Computed values

Formula & Symmetry & Case & Method & Remark & Result \\
\hline
BaSn$_2$Zn$_2$ & P4/nmm & neutral V$_{Zn}$, 2a site (0.75, 0.25, 0), Zn-rich conditions & r²SCAN & - & formation energy without structural relaxation 0.81 eV \\
Te$_4$V$_3$ & C2/m & neutral Vac$_{Te}$, Te-rich chemical potentials, position 4i, (x, y, z) = (0.11, 0, 0.45) & r²SCAN & - & formation energy without structural relaxation 2.79 eV; ΔM$_{net}$ 1.9 Bohr magnetons \\
CuLaOTe & P4/nmm & neutral V$_{Cu}$, Cu-rich & r²SCAN & - & formation energy without structural relaxation -0.09 eV \\
Gd$_4$O$_{12}$Zr$_3$ & P$\bar{1}$ & neutral V$_{Zr}$, Zr-rich chemical potentials, position 2i, (x, y, z) = (0.15, 0.6, 0.33) & r²SCAN & - & formation energy without structural relaxation 18.16 eV; ΔM$_{net}$ 2 Bohr magnetons \\
bismutocolumbite (BiNbO$_4$) & - & neutral V$_{Bi}$, Bi-rich & r²SCAN & - & formation energy without structural relaxation 9.40 eV; ΔM$_{net}$ 1 Bohr magnetons \\
Co$_2$Ga$_3$Ru & P4/mmm & neutral V$_{Ga}$, 2h position, fractional coordinates 0.5, 0.5, 0.17, under gallium-rich conditions & r²SCAN & ends as Co on Ga's site beside a vacancy of Co & formation energy without structural relaxation 2.84 eV; ΔM$_{net}$ 3 Bohr magnetons \\
Bi$_5$La$_3$Mg & P6$_3$/mcm & neutral V$_{Bi}$, Wyckoff position 4d (1/3, 2/3, 0), Bi-rich conditions & r2SCAN+rVV10 & - & formation energy without structural relaxation 1.23 eV \\
A15 AuZr$_3$ & - & neutral V$_{Au}$, Au-rich & r²SCAN & - & formation energy without structural relaxation 4.49 eV \\
inverse perovskite BaF$_3$Li & - & neutral V$_{Ba}$, Ba-rich & r²SCAN & - & formation energy without structural relaxation 14.85 eV \\
CoNi$_3$Si$_4$ & P2$_1$/m & neutral V$_{Si}$, lattice site 2e, (x, y, z) = (0.18, 0.25, 0.46), at the Si-rich chemical potential & r²SCAN & - & formation energy without structural relaxation 2.32 eV; ΔM$_{net}$ 0.0 Bohr magnetons \\
GaMo4Te4Se4 & F-43m & neutral Mo vacancy, Mo-rich & r²SCAN & - & formation energy without structural relaxation 2.62 eV; ΔM$_{net}$ 0.0 Bohr magnetons \\
Ge$_7$Ir$_3$ & Im$\bar{3}$m & neutral V$_{Ge}$, 12d site (0.25, 0, 0.5), Ge-rich conditions & r²SCAN & - & formation energy without structural relaxation 0.85 eV; ΔM$_{net}$ 0.0 Bohr magnetons \\